1. orthorhombic lanthanum borate [Pnma]: an optimally tuned hybrid with spin-orbit coupling calculated band gap 7.92 eV
2. cubic Gd₆Zn₂₃ [Fm3̄m]: r²SCAN calculated band gap 0.00 eV
3. hexagonal Li₃PdCu₃ [P6₃/m]: r²SCAN calculated band gap 0.00 eV
4. rhombohedral Ag₃BiSe₃ [R3c]: an optimally tuned hybrid with spin-orbit coupling calculated band gap 1.00 eV
5. tetragonal RbNaS [P4/nmm]: HSE calculated band gap 3.47 eV
6. triclinic Na₄TeO₅ [P1̄]: HSE calculated band gap 4.14 eV
7. SrHf4N6 [C2/m]: HSE calculated band gap 1.01 eV
8. cubic ordered Cd₀.₇₅Zn₀.₂₅S [P4̄3m]: r2SCAN+rVV10 calculated band gap 1.72 eV
9. monoclinic NiPt₃Si₄ [P2₁/m]: r²SCAN calculated band gap 0.00 eV
10. tetragonal CuGa₅Se₈ [P4̄2m]: HSE calculated band gap 1.47 eV
11. orthorhombic LaCu₃Ge [Cmcm]: r2SCAN+rVV10 calculated band gap 0.00 eV
12. pyrite-type MgSe₂: G0W0 with spin-orbit coupling calculated band gap 3.23 eV
13. orthorhombic Hf₃Cu₂Ge₃ [Cmcm]: r²SCAN calculated band gap 0.00 eV
14. tetragonal PrY₃In₄(AsO₄)₈ [I4̄2m]: B3LYP (remark: 4f levels left out) calculated band gap 4.40 eV
15. trigonal LiMgAlH₆ [P321]: HSE calculated band gap 4.53 eV
16. monoclinic Sr₂Ca(BO₃)₂ [C2/m]: HSE calculated band gap 5.66 eV